HSE06 gives the (110) W₃VTa₂ surface (P4/mmm) (slab thickness = 6.7 Å) a density of states within about 0.2 eV of the Fermi energy of 0.800 states/eV per atom.
PBEsol predicts that ZnNiCaSr (R3m) has a density of states within about 0.2 eV of the Fermi energy of 0.647 states/eV per atom, an isotropic shear modulus μ (Hill approximation) of 10.95 GPa, a polycrystalline Young's modulus (Hill) of 28.98 GPa, an elastic stiffness constant C11 of 59.72 GPa, an elastic stiffness constant C12 of 31.89 GPa and an elastic stiffness constant C13 of 13.35 GPa.
HSE06 gives the (100) surface of HfNb2Ga2 (P4/mbm) (7.0 Å film) a density of states within about 0.2 eV of the Fermi energy of 0.856 states/eV per atom.
LDA gives the (010) Ti₂Se₃ surface (P2₁/m) (slab thickness = 8.8 Å) a density of states within about 0.2 eV of the Fermi energy of 0.630 states/eV per atom.
PBEsol gives the (101̄0) Cu₄PtCo surface (P3̄m1) (slab thickness = 4.5 Å) a density of states within about 0.2 eV of the Fermi energy of 0.769 states/eV per atom, a spin polarization near the Fermi level of -42.00 % and a maximum spin magnetic moment on a single atom of 1.720 μ_B.
r2SCAN+SOC gives AuInSb (P3m1) a density of states within about 0.2 eV of the Fermi energy of 0.516 states/eV per atom and a mean magnitude of the group velocity on the Fermi surface of 9.720 10⁵ m/s.
PBEsol gives a (110) film of TaNiAl2 (about 8 Å thick (on the ordered crystal's own axes), with Ga for the outermost Al) a density of states within about 0.2 eV of the Fermi energy of 0.544 states/eV per atom.
PBEsol predicts that a (110) film of MnFe2PdNi2 (about 7 Å thick (on the ordered crystal's own axes), with Co for the outermost Mn) has a density of states within about 0.2 eV of the Fermi energy of 1.083 states/eV per atom, a spin polarization near the Fermi level of -53.22 % and a maximum spin magnetic moment on a single atom of 3.021 μ_B.
PBEsol predicts that the (100) Zr₃MgN₄ surface (I4/mmm) (slab thickness = 6.8 Å) has a density of states within about 0.2 eV of the Fermi energy of 0.175 states/eV per atom.
TM predicts that the (0001) RhIr₂ surface (P3̄m1) (slab thickness = 6.6 Å) has a density of states within about 0.2 eV of the Fermi energy of 1.413 states/eV per atom.
PBEsol gives the (112̄0) SnCuDy surface (P6₃mc) (slab thickness = 4.5 Å) a density of states within about 0.2 eV of the Fermi energy of 2.995 states/eV per atom, a spin polarization near the Fermi level of -77.97 % and a maximum spin magnetic moment on a single atom of 4.612 μ_B.
PBEsol gives the (10-10) surface of Sc6IrAs2 (P-62m) (6.3 Å film) a density of states within about 0.2 eV of the Fermi energy of 1.115 states/eV per atom.